According to LDA, CdSiN<sub>2</sub> (No. 122) (at 10 GPa) has a low-frequency dielectric constant of 10.1.

According to r2SCAN, HgP2 (Pna21) has a low-frequency dielectric constant of 15.5.

According to r2SCAN, Cu3VS3Se (R3m) (-0.75% uniaxial strain along [11-20]) has a low-frequency dielectric constant of 7.5.

At the r2SCAN level, MgZn2PBr3 (Pm) (on the lattice of CdZn2PBr3) shows a low-frequency dielectric constant of 7.6.